α-cristobalite SiO2(101) with 4.9 single silanols per nm², band of the antisymmetric C-H stretch of CH3 bonded to two Al (the higher in wavenumber of 2 such; one mode per cell) at the reacting site after the step O-SiMe3* + Al2Me6 → O-Al2Me5* + SiMe4 (earlier: SiMe3(NMe2) binds at O-H and loses NMe2 as HNMe2), 1.6 nm² cell by r2SCAN+rVV10 (remark: not checked against measurements; the product may have lower forms) → I_IR per cell (E ⊥ surface) 0.0 km/mol
β-Si₃N₄(0001) (NH₂: 6.0 nm⁻², NH: 6.0 nm⁻²), band of the scissor of NH2 bonded to Hf and Si (2 modes per cell) at the reacting site after the step N-H* + N-Hf(NH2)3* → (N)2Hf(NH2)2* + NH3 (earlier: HfCl4 binds at N-H and loses Cl as HCl, then NH3 replaces the grafted group's Cl with NH2, releasing HCl (three times)), simulation cell of 1.5 nm² by r2SCAN+rVV10 (remark: not checked against measurements; the product may have lower forms) → I_IR per cell (E ⊥ surface) 10 km/mol
H-covered Si(001)-2×1, band of the rock of BH2 bonded to Ge and Si (mixed with the bend of SiH bonded to three Si; one mode per cell) at the reacting site after the step BH3(g) + H* → BH2* + H2(g) (at a surface Ge atom next to Si), 2.4 nm² cell by r2SCAN+rVV10 (remark: not checked against measurements; the product may have lower forms) → I_IR per cell (E ⊥ surface) 0.1 km/mol